Simulation summary

P_Si defect near the polar-face SiO2/4H-SiC interface, 0.8 Å inside 4H-SiC from interface 1, SiO2/4H-SiC on the (0001) Si face; DFT-r2SCAN (remark: one site in one model; the same calculation in HSE06 missed its lab check); defect level (+1/-1) above EV of 4H-SiC: 2.33 eV